r2SCAN meta-GGA predicts that SrCa2Pt2 [P4/mbm, no. 127] has an imaginary part of the dielectric constant due to interband transitions at 3 eV of 8.0 and an imaginary part of the dielectric constant due to interband transitions at 5 eV of 5.3.
r2SCAN meta-GGA gives CoRuAlSi [Pmmm, no. 47] an imaginary part of the dielectric constant due to interband transitions at 3 eV of 14 and an imaginary part of the dielectric constant due to interband transitions at 5 eV of 6.4.
r2SCAN meta-GGA gives V5Mo4Zn [P4/mmm] an imaginary part of the dielectric constant due to interband transitions at 0.5 eV of 134, an imaginary part of the dielectric constant due to interband transitions at 0.75 eV of 78, an imaginary part of the dielectric constant due to interband transitions at 1 eV of 57, an imaginary part of the dielectric constant due to interband transitions at 1.25 eV of 44, an imaginary part of the dielectric constant due to interband transitions at 1.5 eV of 36 and an imaginary part of the dielectric constant due to interband transitions at 2 eV of 27.
r2SCAN meta-GGA gives La3Rh2Cu2Ge2Si2 [Immm, no. 71] an imaginary part of the dielectric constant due to interband transitions at 3 eV of 10 and an imaginary part of the dielectric constant due to interband transitions at 5 eV of 8.1.